formula & case & method & remark & ΔE$_{vac}$ relative to the adsorbate-free surface [eV] \\
\hline
amorphous SiO$_{2}$ with 4.1 OH groups/nm² & intact adsorbed EtOH, 0.69 nm⁻² coverage & r2SCAN on r2SCAN+rVV10 geometries & one small patch, and a learned potential made the glass; the surface is metastable, as it has a lower form & -0.11 \\